DFT results

Formula  Space group  System  Functional  Remark  Result
SiC  F-43m  As on Si's site at the extrinsic stacking fault on (111), charge +1  HSE06 on r2SCAN geometries  not checked against measurements  dopant segregation energy at the site closest to the fault plane, taken from the side of the polar fault with the lower dopant energy, negative values meaning segregation is favored 0.168 eV; dopant segregation energy at the most favorable site near the fault, taken from the side of the polar fault with the lower dopant energy, negative values meaning segregation is favored 0.033 eV
InP  F4̄3m, no. 216  interstitial He at the (110) antiphase boundary, laterally displaced from the ideal structure, net charge 0 e (e > 0)  PBEsol on r2SCAN geometries  not checked against measurements  segregation energy at the lowest-energy site in the fault (negative = bound) 0.001 eV; ΔE_seg (most favorable site near the fault, negative = segregation favored) -0.040 eV
tungsten substituted for one silicon atom 1.4 Å beneath the silicon-terminated (011) surface of RhSi with the MnP-type structure  -  axis convention b < a < c  r2SCAN+rVV10 on rescaled rev-vdW-DF2 geometries  the same calculation in rev-vdW-DF2 missed its lab check on pure metals; a whole plane shifted sideways, so it may depend on the slab's size; reference state: a whole plane shifted sideways, so it may depend on the slab's size  seg. energy (ref. like site at depth 4.2 Å, negative favors this site) -0.18 eV
one Zr atom filling a single Ni vacancy 0.3 Å beneath the Ni/Si-terminated (111) facet of NiSi  -  axis convention b < a < c, Zr relaxes away from the substitutional site  BEEF-vdW on rescaled rev-vdW-DF2 geometries  the same calculation in rev-vdW-DF2 missed its lab check on pure metals; a host atom moved far off its site; reference state: metastable, as a structure with a displaced host atom lies lower  seg. energy (ref. like site at depth 4.0 Å, negative favors this site) -2.12 eV
Cu  Fm3̄m, no. 225  Si_Cu at the (111) intrinsic stacking fault  r2SCAN meta-GGA  not checked against measurements  segregation energy at the site closest to the fault plane (negative = bound) -0.107 eV
AlN  F-43m  Fe on Al's site at the intrinsic stacking fault on (111), charge 0  HSE06 on r2SCAN geometries  not checked against measurements  segregation energy at the site closest to the fault plane (negative = bound) 0.076 eV; ΔE_seg (most favorable site near the fault, negative = segregation favored) -0.003 eV
Ir  Fm3̄m, no. 225  interstitial fluorine at a coherent (111) twin boundary  PBEsol on r2SCAN geometries  not checked against measurements  segregation energy at the lowest-energy site in the fault (negative = bound) -0.073 eV
ZnO  P6₃mc, no. 186  He_i at the (112̄0) prismatic stacking fault (PSF), 1/2[11̄01] shift, net charge 0 in units of the elementary charge  r2SCAN meta-GGA  not checked against measurements  segregation energy at the lowest-energy site in the fault (negative = bound) -0.715 eV
Ta  Im3̄m, no. 229  Pd substituting for Ta at the (112) coherent twin boundary, after in-plane rigid-body translation from the ideal configuration  RPBE on r2SCAN geometries  not checked against measurements  segregation energy at the site closest to the fault plane (negative = bound) 0.035 eV
TaSi₂  P6₂22, no. 180  S substituting for Si at the (0001) stacking fault, displacement vector 1/6[21̄1̄0]  r2SCAN meta-GGA  not checked against measurements  segregation energy at the site closest to the fault plane (negative = bound) -0.291 eV; ΔE_seg (most favorable site near the fault, negative = segregation favored) -0.482 eV; change in fault energy per 1% of sites, estimated for a dilute random solid solution -15.3 mJ/m²
GaN  P6₃mc, no. 186  B solute atom at an Ga lattice site near the I1 SF on (0001), in the q = 0 charge state  r2SCAN meta-GGA  not checked against measurements  segregation energy at the site closest to the fault plane (negative = bound) -0.012 eV; change in fault energy per 1% of sites, estimated for a dilute random solid solution -0.6 mJ/m²
Nb  Im3̄m, no. 229  W substituting for Nb at the (112) coherent twin boundary, after in-plane rigid-body translation from the ideal configuration  r2SCAN meta-GGA  not checked against measurements  segregation energy at the site closest to the fault plane (negative = bound) 0.138 eV; ΔE_seg (most favorable site near the fault, negative = segregation favored) 0.023 eV
Rh  Fm3̄m, no. 225  Mg substituting for Rh at the (111) coherent twin boundary  r2SCAN meta-GGA  not checked against measurements  segregation energy at the site closest to the fault plane (negative = bound) -0.090 eV; ΔE_seg (most favorable site near the fault, negative = segregation favored) -0.091 eV
Ag substituting for one Si atom in the top layer of the Co/Si-terminated CoSi(100) surface  -  -  BEEF-vdW on rescaled rev-vdW-DF2 geometries  the same calculation in rev-vdW-DF2 missed its lab check on pure metals  seg. energy (ref. like site at depth 4.4 Å, negative favors this site) -1.52 eV
Pt  Fm3̄m, no. 225  O interstitial at the (111) intrinsic stacking fault  RPBE on r2SCAN geometries  not checked against measurements  segregation energy at the lowest-energy site in the fault (negative = bound) -0.242 eV
Au  Fm-3m  Te on Au's site at the intrinsic stacking fault on (111)  RPBE on rescaled r2SCAN geometries (VASP)  not checked against measurements  segregation energy at the site closest to the fault plane (negative = bound) -0.112 eV
Ru  P6₃/mmc, no. 194  Ag substituting for Ru at the I2 intrinsic stacking fault on (0001)  r2SCAN meta-GGA  not checked against measurements; the reference site may not be converged  segregation energy at the site closest to the fault plane (negative = bound) -0.652 eV
TiN  Fm3̄m, no. 225  Pd substituting for Ti at the unstable stacking fault for 1/2[11̄0] slip on (110)  r2SCAN meta-GGA  not checked against measurements; a lower structure may be missing  segregation energy at the site closest to the fault plane (negative = bound) -1.654 eV; ΔE_seg (most favorable site near the fault, negative = segregation favored) -1.664 eV
TiSi₂  Fddd, no. 70  Ga substituting for Si at the (001) stacking fault, displacement vector 1/4[110], lattice parameters b < a < c  RPBE on r2SCAN geometries  not checked against measurements  segregation energy at the site closest to the fault plane (negative = bound) 0.001 eV; ΔE_seg (most favorable site near the fault, negative = segregation favored) -0.024 eV
Ge  Fd3̄m, no. 227  interstitial platinum at a coherent (111) twin boundary, in the q = 0 charge state  PBEsol on rescaled r2SCAN geometries (VASP)  not checked against measurements  segregation energy at the lowest-energy site in the fault (negative = bound) -0.141 eV
RhAl  Pm3̄m, no. 221  Nb substituting for Al at the (110) antiphase boundary, R = 1/2[11̄1], after in-plane sliding away from the ideal structure  PBEsol on r2SCAN geometries  not checked against measurements  segregation energy at the site closest to the fault plane (negative = bound) -0.924 eV
InAs  F4̄3m, no. 216  interstitial H at the (110) antiphase boundary, laterally displaced from the ideal structure, net charge +1 e (e > 0)  HSE06 on r2SCAN geometries  not checked against measurements  segregation energy at the lowest-energy site in the fault (negative = bound) -0.545 eV
Al  Fm3̄m, no. 225  Ru_Al at the (111) intrinsic stacking fault  r2SCAN (VASP)  not checked against measurements; the reference site may not be converged  segregation energy at the site closest to the fault plane (negative = bound) 0.079 eV; ΔE_seg (most favorable site near the fault, negative = segregation favored) -0.077 eV
single I_Si defect 1.5 Å beneath the Si-terminated IrSi(011) surface  -  axis convention b < a < c  BEEF-vdW on rescaled rev-vdW-DF2 geometries  the same calculation in rev-vdW-DF2 missed its lab check on pure metals; a whole plane shifted sideways, so it may depend on the slab's size; metastable, as the impurity lies over 1 eV lower away from the site; reference state: a whole plane shifted sideways, so it may depend on the slab's size  seg. energy (ref. like site at depth 4.5 Å, negative favors this site) 0.08 eV
IrAl  Pm-3m  Si on Ir's site at the antiphase boundary on (110), with a shift of 1/2[1-11], after sliding sideways from the ideal structure  r2SCAN meta-GGA  not checked against measurements  segregation energy at the site closest to the fault plane (negative = bound) -1.266 eV
Ag  Fm3̄m, no. 225  Sn_Ag at the (111) intrinsic stacking fault  RPBE on rescaled r2SCAN geometries (VASP)  not checked against measurements  segregation energy at the site closest to the fault plane (negative = bound) -0.022 eV
substitutional Ge at a top-layer Sc site of the Sc-terminated ScSi(010) surface  -  axes c < a < b  r2SCAN+rVV10 on rescaled rev-vdW-DF2 geometries  the same calculation in rev-vdW-DF2 missed its lab check on pure metals; run without spin, though it may be magnetic; reference state: run without spin, though it may be magnetic  seg. energy (ref. like site at depth 4.8 Å, negative favors this site) -1.28 eV
RuAl  Pm3̄m, no. 221  Ni substituting for Ru at the (110) antiphase boundary, R = 1/2[11̄1], after in-plane sliding away from the ideal structure  PBEsol on r2SCAN geometries  not checked against measurements  segregation energy at the site closest to the fault plane (negative = bound) 0.437 eV; ΔE_seg (most favorable site near the fault, negative = segregation favored) -0.020 eV
W  Im-3m  Sb on W's site at the top of the slip by 1/2[11-1] on (112)  PBEsol on r2SCAN geometries  not checked against measurements  segregation energy at the site closest to the fault plane (negative = bound) -1.328 eV
single O_Si defect 1.5 Å beneath the Si-terminated CoSi₂(111) surface  -  -  RPBE on rescaled rev-vdW-DF2 geometries  the same calculation in rev-vdW-DF2 missed its lab check on pure metals; the thin clean slab is slightly more stable with its upper planes slid; metastable, as the impurity lies over 1 eV lower away from the site; reference state: in this small cell a structure with slid planes lies lower  seg. energy (ref. like site at depth 6.1 Å, negative favors this site) 0.94 eV
WSi2  I4/mmm  Ta on W's site at the stacking fault on (110), with a shift of 1/4[1-11]  PBEsol on r2SCAN geometries  not checked against measurements  segregation energy at the site closest to the fault plane (negative = bound) -0.069 eV; ΔE_seg (most favorable site near the fault, negative = segregation favored) -0.108 eV
CdS  P63mc  Mn on Cd's site at the I2 stacking fault on (0001), charge 0  PBEsol on r2SCAN geometries  not checked against measurements  segregation energy at the site closest to the fault plane (negative = bound) 0.003 eV; ΔE_seg (most favorable site near the fault, negative = segregation favored) 0.001 eV